Formula & Symmetry & System & Method & Remark & Result \\
\hline
Ru$_2$Rh$_4$CoCu & C222 & - & r2SCAN & - & density of states within about 0.2 eV of the Fermi energy 1.054 states/eV per atom; spin polarisation near the Fermi level -7.27 %; largest local spin magnetic moment μ$_{spin}$ 1.996 μ_B \\
Ba$_3$Al$_2$In$_4$ & C2/m & using the Sr$_3$Al$_2$In$_4$ cell parameters & SG4 & - & density of states within about 0.2 eV of the Fermi energy 0.496 states/eV per atom \\
Al7Sb5As2 & R3m & -2% biaxial strain in the (0001) plane & TASK & - & m$_e$* 0.34 m0 \\
Mn$_3$Pd$_3$Pt$_2$Ni$_2$ & P4mm & - & PET-OMat-S (machine-learned potential) & without LO-TO splitting & highest-frequency Γ mode without LO–TO splitting 252 cm-1 \\
ordered Cs$_{0.5}$Rb$_{0.5}$O & C2/c & using the CsKO$_2$ cell parameters & PBEsol & - & hole eff. mass (directional harmonic avg.) 3.923 m0 \\
Zn$_3$Fe$_2$Ce & P6/mmm & - & LDA & - & net spin moment 0.00 μB/atom \\
Pb2SnBeTe4 & C2/m & - & SevenNet-l3i5 (machine-learned potential) & - & formation energy per atom -0.20 eV per atom \\
Zr3Nb3Ir2 & Pmm2 & - & PBEsol+DMFT & - & largest lasting magnetic moment of any d shell in the paramagnetic regime 0.062 μ_B; largest instantaneous d-shell magnetic moment 1.741 μ_B; mass enhancement factor 1.050 \\
ordered HfSe$_{1.25}$S$_{0.75}$ & Pm & Pm-type order, 54% pairs of dissimilar atoms & PET-OMAD-S+D3(BJ) (machine-learned potential) & - & average volume per atom 22.0 Å3/atom \\
MnCr$_2$SnO$_6$ & R3 & - & rigid-ion Morse (force field) & - & modulus of rigidity (Hill average) 92.50 GPa; Young's modulus (Voigt–Reuss–Hill average) 238.6 GPa; second-order elastic constant C$_{11}$ 323.1 GPa; second-order elastic constant C$_{12}$ 137.1 GPa; second-order elastic constant C$_{13}$ 125.0 GPa; second-order elastic constant C$_{33}$ 285.1 GPa \\
LaMnSbO$_6$ & P312 & ε$_{biax}$ = +2% in the (0001) plane & HSE06 & - & calculated band gap 3.89 eV \\
Ge5SSe3Te & R3m & R3m order with 14% unlike pairs & PBEsol & - & ΔE relative to the R3m ordered structure (29% unlike pairs) -0.299 meV per atom \\
MnPd5Bi & P4/mmm & spins 120° spiral & optB86b-vdW & - & largest local spin magnetic moment μ$_{spin}$ 3.909 μ_B \\
Sr$_4$As$_2$ClBr & P$\bar{1}$ & - & PET-MAD-S 1.6+D3(BJ) (machine-learned potential) & - & isotropic aggregate V$_S$ 2.417 km/s; Debye characteristic temperature from elastic data 253.7 K \\
SrCaFeH$_6$ & F$\bar{4}$3m & - & HSE06 & - & calculated E$_g$ (direct) 3.885 eV \\
Y$_4$Rh$_3$Pt & P4/mmm & - & LDA & doubtful: it includes the strain energy of another functional's geometry & formation energy per atom -0.92 eV per atom \\
Pd3Au4 & Immm & - & EAM (force field) & - & average volume per atom 16.0 Å3/atom \\
V$_2$Pt$_3$S$_4$Se$_6$ & P3m1 & ε$_{biax}$ = -0.75% in the (0001) plane & r2SCAN+D3(BJ) & - & length of lattice vector a 3.556 angstrom; length of lattice vector c 27.39 angstrom; density ρ 7.136 g/cm³; avg. NN distance r$_{NN}$ 2.450 angstrom; minimum distance from Pt to its nearest neighbors 2.398 angstrom; d$_{max}$ from Pt to its first coordination shell 2.487 angstrom \\
LiAgCu$_4$Ga$_2$S$_8$ & Amm2 & at 15 GPa & PBEsol & - & average volume per atom 16.0 Å3/atom \\
Pb2SeTe & R-3m & - & r2SCAN & - & ΔE relative to the P4/mmm configuration -27.43 meV per atom \\
Zn2InBi2 & I4/mmm & - & HSEsol+SOC & - & density of states within about 0.2 eV of the Fermi energy 0.312 states/eV per atom \\
C$_7$H$_3$F$_2$As & P2$_1$/m & at 2 GPa & TASK & doubtful & hole eff. mass (directional harmonic avg.) 2.277 m0 \\
Rb$_2$AgAsF$_6$ & Fm$\bar{3}$m & using the Rb$_2$AgRuF$_6$ cell parameters & r2SCAN & - & avg. NN distance r$_{NN}$ 2.273 angstrom; mean bond length between the As site and its 6 nearest neighbours 2.030 angstrom \\
WTi$_2$S$_2$Se$_4$ & P3m1 & ε$_{biax}$ = -3% in the (0001) plane, all other strains zero & rev-vdW-DF2 & - & energy difference ΔE with respect to the unstrained lattice 23.50 meV per atom; average in-plane normal stress (+ tensile, − compressive) -6.156 GPa \\